transition-state theory on r2SCAN+rVV10 run on methylated amorphous SiO2 (a model of SiOCH), with 2.8 Si-CH3 and 1.4 OH per nm², pentakis(dimethylamido)tantalum adsorbed on a full inhibitor layer of acetic acid (bound by AcOH + OH* → C2H3O2* + H2O; 0.7 per nm²), 1.45 nm² cell, gas at 10 Pa (remark: not checked against measurements; one patch of a glass that a learned potential made; the slab may have a lower form; with estimated vibrations) finished: log10(θ) at adsorption-desorption equilibrium for the intact molecule, 250 °C, reactions ignored = -10.5